{"formula": "Ge(111), with one H on each top Ge atom", "case": "etch step (*Ge)GeH2(OH) + HCl(g) → *GeH + GeH2Cl(OH)(g) (HCl breaking the last Ge-Ge back bond), 1.25 nm² cell", "xc": "transition-state theory on HSE06-D3(BJ)//r2SCAN+rVV10 with a ωB97M-V cluster correction", "remark": "r2SCAN+rVV10 missed its lab check on barriers", "log base 10 of the number of barrier crossings per second per open site from the gas at 25 °C and 1 Torr": -21.4, "log base 10 of the number of barrier crossings per second per open site from the gas at 250 °C and 1 Torr": -11.1, "log base 10 of the number of barrier crossings per second per open site from the gas at 600 °C and 1 Torr": -5.5, "log base 10 of the per-second reaction rate constant of the adsorbed species at 25 °C": -17.6, "log base 10 of the per-second reaction rate constant of the adsorbed species at 250 °C": -4.9, "log base 10 of the per-second reaction rate constant of the adsorbed species at 600 °C": 1.9}